Computed values

Within r²SCAN, Ru2Al3 in I4/mmm (Os2Al3-type structure, in shear on (010) along [100], other stresses relaxed) (remark: past the first instability in r2SCAN) is found to have a shortest Ru–Al bond length at peak stress among bonds present in the unstrained crystal of 2.35 Å, a longest Ru-Al distance at maximum stress among pairs that are neighbours in the undeformed lattice of 3.02 Å, a shortest interatomic distance d(Al–Al) at the highest stress for pairs that were neighbours before straining of 2.51 Å, a d_max(Al–Al) at peak stress over the neighbour pairs of the undeformed lattice of 3.45 Å, a shortest interatomic distance d(Ru–Ru) at the highest stress for pairs that were neighbours before straining of 3.07 Å and a d_max(Ru–Ru) at peak stress over the neighbour pairs of the undeformed lattice of 3.07 Å.